Calculated properties

With TASK, we obtain for an N dangling bond (backed by two Si) with added H near the interface of SiO2 on Si3N4 (model 2) (within non-crystalline Si3N4, 1.2 Å from interface no. 2) (remark: one site in one model; shallow levels aren't counted; a lower structure may be missing) an only stable charge state within the gap of amorphous Si3N4 of 0.00 e.